Simulation summary

When Lu₁₅GaO₁₆Se₈ (Cm) is calculated with r2SCANh, the mean atomic volume is 16 Å3/atom.
We ran the study of doping limits (r2SCAN, against HSE06's band edges) on CsNd2CuS4 (Cmcm) and found that its n-type doping limit below the conduction band minimum is -0.03 eV and its p-type doping limit relative to the valence band maximum is -0.25 eV.